DFT results

| Compound | Space group | Case | Method | Theoretical bandgap [eV] |
|---|---|---|---|---|
| Y3Cu4Si2 (110) surface | C2/m | 7.6 Å slab | HSE | 0.00 |
| LaCuO3 | P21/c | - | r2SCAN+D4 | 1.18 |
| MgZnSe2 | Pmc21 | - | HSEsol | 2.78 |
| RuIr3Co | - | (001)-oriented slab, thickness: approx. 10 Å, indexing: ordered cell, substitution: Ni for outermost Ir | HSEsol | 0.00 |
| CaZn2Al2 | P4/nmm | (110) surface, 4.1 Å film | r2SCAN+D3(BJ) | 0.00 |
| Th2Ge | I4/mcm | (101) surface, 11.6 Å film | HSE | 0.00 |
| Ag2InGaSeTe3 | P1 | - | HSE | 1.07 |
| Cu2GeSeTe2 (100) surface | Imm2 | 6.4 Å slab | vdW-DF-C09 | 0.00 |